{"compound": "Ag₂Zn₂InGa", "space_group": "Pm", "method": "DFT-PBEsol", "volume per atom [Å^3/atom]": 17.2}
{"compound": "Sr₂In₂Sn₃", "space_group": "C2/m", "method": "DFT-r2SCAN", "average distance d_avg from In to the 9 nearest atoms [Å]": 3.312}
{"compound": "La2VWN4", "space_group": "Pmmm", "system": "3 + 3 superlattice", "method": "DFT-HSE06", "computed electronic band gap [eV]": 0.00}
{"compound": "RbBrCl2", "space_group": "R-3m", "method": "PBEsol+D3", "volume per atom [Å^3/atom]": 28.9}
{"compound": "Sr₃Pb₃N₂Bi₂", "space_group": "P6̄m2", "system": "1/1 superlattice", "method": "DFT-r2SCAN", "formation energy from the elements [eV atom⁻¹]": -0.47}
{"compound": "Ni₃Pd₃Cd₂", "space_group": "P3̄m1", "system": "2/2 superlattice", "method": "DFT-HSE06", "computed electronic band gap [eV]": 0.00}
{"compound": "Ni₃GeTe₂", "system": "nanosheet", "method": "HSE06+D3(BJ)", "remark": "doubtful: it includes the strain energy of another functional's geometry", "formation energy from the elements [eV atom⁻¹]": -0.20}
{"compound": "LaAu₂Sn₂", "space_group": "P4/nmm", "method": "rev-vdW-DF2", "remark": "doubtful: it includes the strain energy of another functional's geometry", "formation energy from the elements [eV atom⁻¹]": -0.65}